Simulation summary

- amorphous InGaZnO4 (cooled at 270 K/ps), Ga atom (neighbours O at 1.81, 1.83, 1.89 and 1.93 Å; H at 2.04 Å; nearest metal Zn at 3.13 Å; 2.04 Å from the defect) at interstitial H (charge 0; as H on metal; nearest metals Zn at 1.8 Å, Ga at 2.0 Å, Zn at 2.7 Å, In at 3.1 Å and Ga at 3.1 Å): DFT (r2SCAN) (remark: a learned potential made the glass; the structure isn't a minimum in HSE06; this form is never the stable one in HSE06) Ns↑ − Ns↓ in the atom's PAW sphere -0.008 electrons, spin-up minus spin-down p occupancy of the atom's PAW sphere -0.004 electrons, net spin of d character in the atom's projector augmented-wave sphere 0.012 electrons